We ran r²SCAN on Se on N's site at the threading mixed (a+c) dislocation in AlN in P63mc (Burgers vector 1/3⟨11-23⟩, line along [0001], glide plane (1-100), lowest core structure found, one defect per 10.0 Å of line) and found that its distance from Se to its nearest atom (in the bulk, charge +1) is 2.28 Å and its Löwdin charge of Se (in the bulk, charge +1) is -0.15 e.